Q: What does mBEEF give for tetragonal Mg₂PdSn₂ (I4₁/amd) (remark: doubtful: it includes the strain energy of another functional's geometry)?
A: The formation energy from the elements is -0.48 eV per atom.

Q: What does DFT (PBEsol) give for a Fe atom occupying an As lattice site (FeAs) in famatinite-type AsCu₃Se₄ (substituted fraction x = 1/4)?
A: The substitution energy E_sub is -0.16 eV.

Q: What does DFT (PBEsol) give for a Fe atom occupying a Cu lattice site (FeCu) in orthorhombic CrCuInS₄ (Imma) (substituted fraction x = 1/4)?
A: The substitution energy E_sub is -0.12 eV.

Task: estimate the r2SCAN meta-GGA result for a neutral Ni interstitial in Pd4NiAlP (P4/mmm) (28-atom cell).
Answer: DOS within ~0.4 eV of E_F 0.366 states/eV per atom

Task: estimate the r2SCAN meta-GGA result for a (101̄0)-oriented surface of rhombohedral Al₄Ge₂LaNi (R3̄m) (film thickness 4.7 Å).
Answer: mean nearest-neighbour (NN) spacing 2.502 Å, film thickness (nucleus to nucleus) 4.217 Å and minimum distance between any two atoms 2.285 Å

Task: estimate the WC result for a neutral N vacancy (site 1 of 2) in La3Si2N3O4 (I-4m2) (48-atom cell).
Answer: theoretical HOMO-LUMO gap 0.000 eV

Q: What does r2SCAN+rVV10 give for a (100)-oriented surface of monoclinic Cu₄Ni₃ (C2/m) (film thickness 16.1 Å)?
A: The DOS within ~0.2 eV of E_F is 0.737 states/eV per atom, the spin polarization near the Fermi level is -49.88 % and the largest on-site spin moment is 0.799 μB.

Q: What does HSE06 hybrid DFT give for a S atom occupying a P lattice site (SP) in tetragonal CaFeIrP₂ (I4̄m2) (substituted fraction x = 1/10)?
A: The DOS within ~0.4 eV of E_F is 0.283 states/eV per atom.

Q: What does PET-OMAD-S+D3(BJ) (machine-learned potential) give for Ga2TeSe4 (C2/m)?
A: The incompressibility is 31 GPa.

Q: What does HSE06+D3(BJ) give for a 2D sheet of monoclinic F₆PdTa (C2/m) (1L)?
A: The DOS within ~0.2 eV of E_F is 0.576 states/eV per atom.

Q: What does HSE12s give for the (110) surface of MgHf4N5 (I4/m) (10.0 Å film)?
A: The workfunction is 2.72 eV.

Task: estimate the r2SCAN meta-GGA result for a (110)-oriented surface of cubic AlCrFeW (F4̄3m) (film thickness 8.3 Å) (remark: doubtful).
Answer: DOS within ~0.2 eV of E_F 0.502 states/eV per atom, spin polarization near the Fermi level -36.52 % and largest on-site spin moment 3.332 μB

Task: estimate the r2SCAN meta-GGA result for a (0001)-oriented surface of rhombohedral Pt₆SiY₂ (R3̄m) (film thickness 5.8 Å).
Answer: DOS within ~0.2 eV of E_F 0.542 states/eV per atom

Task: estimate the mTASK result for an In atom occupying an Al lattice site (InAl) (site 2 of 4) in trigonal Al₄Cu₅Ni (P3m1) (25% In doping).
Answer: DOS within ~0.4 eV of E_F 0.416 states/eV per atom and spin polarization near the Fermi level -28.47 %

Task: estimate the r2SCAN+SOC result for a Ba atom occupying a La lattice site (BaLa) (next to 1 Bi, 3 Sb and 2 Te) in triclinic BiLa₆Sb₃Te₂ (P1̄) (substituted fraction x = 1/18).
Answer: DOS within ~0.4 eV of E_F 0.361 states/eV per atom

Task: estimate the HSE06 hybrid DFT result for SrCoO6At (P312).
Answer: theoretical maximum bandgap in the neighbourhood of the Fermi energy 2.331 eV and theoretical HOMO-LUMO gap 2.331 eV

Task: estimate the DFT-LDA result for a (100) surface slab of Co₂Ga₂Sr (~10 Å thick, outermost Ga replaced by Sn).
Answer: workfunction 3.49 eV

Task: estimate the PBEsol+SOC result for a (100)-oriented surface of tetragonal InPt₂U₂ (P4/mbm) (film thickness 3.8 Å) (remark: not the ground state).
Answer: workfunction 3.63 eV

Q: What does DFT (PBEsol) give for a N atom occupying an O lattice site (NO) (site 2 of 4) in hexagonal strontium aluminate (P6₃) (substituted fraction x = 1/24)?
A: The cell spin magnetic moment is 1 μB and the largest on-site spin moment is 0.598 μB.

Q: What does PET-OMat-S (machine-learned potential) give for a neutral Al vacancy (VAl) (site 2 of 6) in triclinic Al₃AsPSb (P1) (48-atom supercell, referenced to the pure elements)?
A: The energy of formation is 2.87 eV.

Task: estimate the DFT (PBEsol) result for Ag2AlBS4 (C2).
Answer: median photon energy of the optical transitions 5.647 eV

Q: What does r2SCAN meta-GGA give for a neutral Ni vacancy (VNi) (next to 4 Co, 4 Fe and 4 Pt) in orthorhombic CoFe₃Ni₂Pt₂ (Pmmm) (32 atoms/cell)?
A: The average outward displacement of the defect's nearest neighbors is -0.013 Å and the maximum host-atom displacement is 0.036 Å.

Q: What does SG4 give for a Cd atom occupying an In lattice site (CdIn) (6-fold site) in monoclinic In₄LaPd (P2₁/m) (substituted fraction x = 1/16) (remark: doubtful: it includes the strain energy of another functional's geometry)?
A: The substitution energy E_sub is 0.09 eV.

Q: What does DFT-LDA give for the (110) surface of Hg2SSe (I-42d) (12.7 Å film)?
A: The EA is 5.14 eV.

Q: What does DFT-LDA give for a neutral Sc vacancy (VSc) (site 2 of 3) in orthorhombic As₄Sc₅Se (Immm) (30 atoms/cell)?
A: The DOS within ~0.4 eV of E_F is 0.199 states/eV per atom.

Task: estimate the TM result for a neutral Nb vacancy (VNb) in hexagonal Nb₂Sn₃Zr₃ (P6₃/mcm) (32-atom supercell, referenced to the pure elements) (remark: doubtful: it includes the strain energy of another functional's geometry).
Answer: energy of formation 2.07 eV

Task: estimate the HSE06 hybrid DFT result for monoclinic N₆Zn (C2).
Answer: formation energy from the elements 0.48 eV per atom
Experiment gives N6Zn (phase not stated) a formation enthalpy of 52 kcal/mol (298.15 K).

Q: What does HSE06 hybrid DFT give for a neutral Al vacancy (VAl) in hexagonal Al₃Pd₂U (P6/mmm) (36 atoms/cell) (remark: not the ground state)?
A: The DOS within ~0.4 eV of E_F is 0.357 states/eV per atom, the spin polarization near the Fermi level is 7.73 %, the cell spin magnetic moment is 13.66 μB and the largest on-site spin moment is 2.250 μB.

Task: estimate the HSE06 hybrid DFT result for monoclinic Co₂Fe₅Ni (Pm).
Answer: DOS within ~0.4 eV of E_F 0.353 states/eV per atom, spin polarization near the Fermi level -37.28 % and largest on-site spin moment 3.110 μB

Q: What does HSE06 hybrid DFT give for orthorhombic AgNi₅Rh₃ (Fmm2)?
A: The theoretical energy gap is 0.00 eV.

Q: What does r2SCAN+SOC give for a (112̄0)-oriented surface of hexagonal PTeY₂ (P6₃/mmc) (film thickness 10.1 Å)?
A: The DOS within ~0.2 eV of E_F is 0.305 states/eV per atom.

Task: estimate the mBEEF result for NbAu (P4/mmm).
Answer: DOS within ~0.2 eV of E_F 0.722 states/eV per atom and average Fermi velocity 5.972 10⁵ m/s